TiN (Fm-3m, no. 225), cleavage fracture on a (100) plane decorated with Ni_Ti substitutional defects, 2.79 Ni per nm² or 1 per 4 primitive cells of the plane, neutral cell, cut between atomic planes 2.12 Å apart, with Ti and N outermost on both sides
functional: r²SCAN
remark: not checked against measurements
change in the rigid work of separation per Ni atom (from the pure crystal's): -0.14 eV
peak traction (in rigid separation): 30.4 GPa
relative change in the peak traction (from the pure crystal's): -5.0 %